{"formula": "Mg2Sn2P3As", "sg": "No. 5", "case": "+1.5% biaxial strain in the (001) plane", "xc": "HSE06", "lowest optical phonon frequency at Γ (imaginary shown as negative) [cm-1]": 85.35}
{"formula": "CsIn4Br5", "sg": "No. 87", "xc": "PET-OMAD-S (machine-learned potential)", "atomic volume [Å³/atom]": 36.4}
{"formula": "Ag2HgSiTe4", "sg": "I-42m", "xc": "GGA-PBEsol", "computed band-gap energy [eV]": 0.00}
{"formula": "BiHBr2", "sg": "P63/mmc", "case": "on the lattice of YHBr2", "xc": "MS-PBEl", "computed band-gap energy [eV]": 0.95}